GaB2NAs2 in P3m1
functional: DFT (r2SCAN)
lowest optical phonon at the zone centre (negative if imaginary): 106.7 cm⁻¹

Ag3 Na3 Sb2 in R-3m
functional: PET-OMat-S (machine-learned potential)
elastic constant C44: 5.84 GPa
Poisson's ratio (Hill average): 0.363
longitudinal speed of sound in a polycrystal: 2.728 km/s
transverse speed of sound in a polycrystal: 1.266 km/s
elastic Debye temperature: 142.7 K

Mg1 Se2 Te2 Zn3 in P3m1, -2.4% (0001) biaxial strain
functional: DFT (r2SCAN)
volume: 25.8 Å³/atom

S2 Se1 Te1 Zn4 in I-4, +2% (100) biaxial strain
functional: Stillinger-Weber (force field)
volume: 23.2 Å³/atom